First-principles data

## ZnEt2 adsorbed on bare amorphous HfO2, coverage 0.84 per nm², intact
r2SCAN+rVV10 results
remark: one small patch, and a learned potential made the glass; at best metastable, as a reacted form is lower in r2SCAN+rVV10
deformation energy of the surface: 0.95 eV
deformation energy of the adsorbate: 1.46 eV
interaction energy of the deformed adsorbate and surface: -4.20 eV
nonlocal dispersion term of the adsorption energy: -0.50 eV